| Crystal | Space group | System | Functional | Remark | Result |
|---|---|---|---|---|---|
| HgInAlS$_{4}$ | #82 | - | G₀W₀@r2SCAN | - | offset of the lowest direct bandgap above the fundamental bandgap in one-shot GW before excitonic corrections 0.00 eV |
| Li$_{5}$TaO$_{5}$ | #12 | - | DFT (r2SCAN) | - | formation energy -2.53 eV atom⁻¹ |
| MgCuGe3As5 | P1 | - | DFT (r2SCAN) | - | magnetic moment 0.00 Bohr magnetons per atom |
| LiHfCu4 | F-43m | - | DFT (r2SCAN) | - | ⟨σ$_{abs}$⟩/V over the 700–1350 nm band for a small sphere in H₂O 3.4 μm² per μm³; ⟨σ$_{abs}$⟩/V over the 400–700 nm band for a small sphere in H₂O 20.6 μm² per μm³ |
| Cd(SeCN)2 | P21/c | gap: HSE06, wavelength: 589, thickness: 500 | r2SCAN with independent particles and HSE06's gap, at 589 nm | - | refractive index n at 589 nm (below the direct band gap) 2.08; birefringence at 589 nm (if below the direct band gap) 0.452 |
| KInS$_{2}$ | #166 | - | DFT (r2SCAN) | - | formation energy -1.13 eV atom⁻¹ |
| AlAsO$_{3}$ | #148 | - | r2SCAN+rVV10 | - | magnetic moment 0.00 Bohr magnetons per atom |
| RbCrSCl | #129 | - | r2SCAN+rVV10 | or more | largest principal value of the conduction-band effective mass tensor 50 m0; hole effective mass in the heaviest direction 50 m0 |